Within DFT-LDA, 1T-TiTe2 [P-3m1] is found to have a μ_s (repulsion due to spin fluctuations) of 0.26.